Simulation summary

Formula, Symmetry, Method, Theoretical band gap [eV]
triclinic GaSe2, "P-1, no. 2", HSE06, 1.3